## vacancy-ordered double perovskite Rb2TeCl6 (Fm-3m), -3.6% biaxial strain in the (001) plane
GLLB-SC results
computed smallest direct gap: 4.191 eV

## ordered Mg0.5Cd0.5Se (P3m1, trigonal)
PBE0@PBE results
computed smallest direct gap: 2.938 eV

## HAlO2 (Pmn21)
PBE0@PBE results
computed smallest direct gap: 8.204 eV

## ordered Sn0.5Si0.5O2 (P21/c, monoclinic)
TASK results
computed smallest direct gap: 3.896 eV

## Li2VNbO6 (R3, rhombohedral)
DFT-HSE06 results
computed smallest direct gap: 4.076 eV

## elpasolite Rb2NaYF6
HSE06@PBE results
computed smallest direct gap: 8.617 eV

## TiSnSi2O8 (P3, trigonal), at 1.5 GPa
WC results
computed smallest direct gap: 3.683 eV

## Hf2ZrSnSe8 (I-42m)
HSE06@PBE results
computed smallest direct gap: 1.690 eV

## Cd2PI (P3m1, trigonal)
DFT-HSE06 results
computed smallest direct gap: 0.716 eV

## ordered Ge0.5Si2.5N4 (I-4, tetragonal), +1% biaxial strain in the (110) plane
DFT-PBEsol results
computed smallest direct gap: 3.637 eV

## rhombohedral perovskite LaAlO3
GW (G₀W₀@PBE) results
computed smallest direct gap: 5.875 eV
experiment: band gap 5.6 eV (perovskite)

## InGa2AlSb4 (Pmm2), -2.25% biaxial strain in the (100) plane, other dimensions held
HSE06@PBE results
computed smallest direct gap: 1.039 eV

## ordered KSn0.5Ge0.5I3 (Pm, monoclinic)
HSE06@PBE results
computed smallest direct gap: 2.637 eV

## ordered In0.25Ga0.5Sc0.25N (P3m1, trigonal)
DFT-r2SCAN results
computed smallest direct gap: 1.524 eV

## HfSn2SiO8 (Cmm2, orthorhombic)
DFT-PBEsol results
computed smallest direct gap: 1.980 eV

## tetragonal BaTiO3 (P4mm, tetragonal), +2% uniaxial strain along [100]
GW (G₀W₀@PBE) results
computed smallest direct gap: 3.708 eV
experiment: unstrained BaTiO3 (tetragonal, P4mm): smallest direct gap 3.13 eV (single crystal, 298 K, from k^2 extrapolation, optical absorption edge)